Within r²SCAN+rVV10, a surface Si atom (bonded to 3 Ni, and to 2 O of the adsorbate; 0.3 Å above the adsorbate-free surface's top heavy atom) beside reacted O3 (split into O (on Si) and 2 × O (on Ni and Si)) on bare NiSi(010), in the setting Pnma, whose b is the shortest axis (coverage 0.89 per nm²) (remark: the thin slab distorts; the surface is metastable, as it has a lower form; other products may be lower) is found to have a distance from Si to its nearest bonded Ni neighbour of 2.29 Å, a largest bond length d(Si–Ni) of 2.48 Å, a length of the shortest silicon–oxygen bond to the adsorbate of 1.69 Å and a longest surface–adsorbate Si–O bond of 1.74 Å.
Within optB88-vdW on rev-vdW-DF2 geometries, an ordered monolayer of the thiol C11H22S (R-SH → RS* + H*, R = undec-10-enyl, H* on a surface anion) on (-111) face of bare monoclinic HfO2 (4.58 × 10¹⁴ molecules/cm², 2 per cell) (remark: not checked against measurements; protons moved, so the layer isn't quite the equation's product) is found to have a reaction energy per molecule relative to the uncoated surface and gas-phase molecules (negative = favorable) of -2.34 eV.
Within HSE06 on r²SCAN geometries, an O atom (bonded to 1 In and 3 Zn; 2.92 Å from the defect) at an O vacancy (charge 0; the missing O was bonded to 1 In, 1 Ga and 1 Zn; nearest metals Zn at 1.7 Å, In at 1.8 Å, Ga at 2.4 Å, Zn at 2.9 Å and In at 3.2 Å) in amorphous In-Ga-Zn oxide (In:Ga:Zn = 2:1:2) (remark: such values missed their lab check; a learned potential made the glass) is found to have a ¹⁷O quadrupolar coupling constant C_Q of -2.47 MHz.
Within r²SCAN-D4//ωB97X-D3(BJ), the gas-phase ion-pair formation e⁻ + BCl2(NEtMe) → BCl2⁻ + NEtMe⁺ (rearranged) + e⁻ (remark: not checked against measurements) is found to have a 0 K thermochemical threshold energy of 9.21 eV.
Vacancy-mediated migration of Ni in dititanium nitride in P42/mnm (on the Ti sublattice, in a pair with one Ti vacancy) was studied in RPBE on r²SCAN geometries (remark: the same calculation in r2SCAN missed its lab check), where its activation energy of diffusion at a fixed vacancy concentration equals 1.72 eV.
Within HSE06, a vacancy of B beside an adatom of H in free-standing monolayer h-BN (remark: may be a broken-symmetry spin state; such sites, shapes and spins missed their lab check) is found to have a N_↑ − N_↓ (q = 0) of 0.0 μB.
Within r²SCAN, W on Ge's site in α-quartz GeO2 in P3121 is found to have a shortest W–O bond length, q = +2 of 1.79 Å, a magnitude of the W displacement from its lattice site for defect charge +2 of 0.01 Å, a shortest W–O bond length, q = +1 of 1.83 Å, a magnitude of the W displacement from its lattice site for defect charge +1 of 0.04 Å, a shortest W–O bond length, q = 0 of 1.92 Å and a magnitude of the W displacement from its lattice site for defect charge 0 of 0.06 Å.
Within PBE0-D3(BJ) on r²SCAN+rVV10 geometries, the reaction Si-CH3 + H2 → Si-H + CH4 of one molecule with one Si-CH3 bond in organosilicate glass (SiCOH) with two methyl groups to three Si (modelled as Si27C18O45H54) (at one 1.83 Å bond picked as typical, with the attacked Si bonded to 3 O and 1 C, and the leaving C to 3 H and 1 Si at angles of 109°, 110° and 113° to the bond) (remark: the glass is a bond-switching model) is found to have a theoretical Eg (Γ point, unreacted cell without the molecule) of 7.88 eV, a theoretical Eg (supercell, Γ, pre-reaction complex) of 7.97 eV, a theoretical E_LUMO − E_HOMO at Γ for the TS cell of 6.59 eV and a theoretical Eg (supercell, Γ, product state) of 7.91 eV.
Within r²SCAN, the asymmetric 46.4° grain boundary (12 -11 5)/(16 -3 -5) (Σ29) in CsCl-type RuAl is found to have an interfacial excess volume per unit area of 0.28 Å, a nearest-neighbour Al–Al spacing (minimum) of 2.57 Å, a d_min(Al-Ru) of 2.34 Å and a nearest-neighbour Ru–Ru spacing (minimum) of 2.36 Å.
atomic C adlayer on Ir(211) (periodic surface cell of 1.09 square nanometres) was studied in rev-vdW-DF2 (remark: the surface itself rearranges; lies above a mixture of thinner and denser layers in rev-vdW-DF2), where its Φ at 9.1 adsorbates per nm² equals 5.55 eV and its adsorbate Bader charge, averaged over the adlayer, at 9.1 adsorbates/nm² equals -0.50 e.
Within BEEF-vdW on rev-vdW-DF2 geometries, an ordered monolayer of the phosphonic acid C12H24F3O3P (R-PO(OH)2 → RPO3H* + ½ H2, R = 12,12,12-trifluorododecyl) on pristine W(110) (remark: this kind of calculation missed its lab check) is found to have a surface density that minimises the energy per adsorbed molecule (3.54, 4.04 and 4.72 compared) of 3.54 molecules/nm².
the loss of one O atom from adsorbed CH3C(N)NC(CH2)CH2O to the Cu(111) surface, leaving CH3C(N)NC(CH2)CH2* and O* was studied in rev-vdW-DF2 (remark: this method missed its lab check), where its Ea from the adsorbed reactant equals 0.95 eV.